Calculated properties

Formula & Space group & Theory & Result & measured \\
\hline
Fe3O4 & P2/m & HSE06 & max. abs. magnetic moment per Fe atom (within atomic spheres) 4.02 μB; max. abs. magnetic moment per O atom (within atomic spheres) 0.26 μB & Fe3O4 (Fd-3m): ordered moment 3.7 μB (powder, for Fe, 298 K, B (octahedral) site, room temperature uncertain) \\
Mg$_2$ZrRh$_3$ & P4/mmm & r2SCAN & mean Bader basin volume V$_{Bader}$ of Mg 5.3 Å3; mean Bader basin volume V$_{Bader}$ of Zr 12.5 Å3; mean Bader basin volume V$_{Bader}$ of Rh 23.9 Å3 & - \\